First-principles data

orthorhombic HfZr2ScGa4Sb4 (Imm2, no. 44) by PET-OMAD-S (machine-learned potential) => bulk modulus 84 GPa
Ga4SbAsBi2 (I-4) by MACE-MPA-0 (machine-learned potential) (remark: without LO-TO splitting) => highest zone-center phonon frequency 209 cm-1
hexagonal YPdP (P63/mmc, no. 194), +1% biaxial strain in the (0001) plane by r²SCAN => density of states within about 0.2 eV of the Fermi level 0.315 states/eV per atom, energy relative to the unstrained cell 2.559 meV/atom, mean in-plane stress, positive in tension 2.401 GPa
tetragonal KSr2SbO (P4/mmm, no. 123) by PBEsol => lowest optical phonon at the zone centre (negative if imaginary) 59.36 cm⁻¹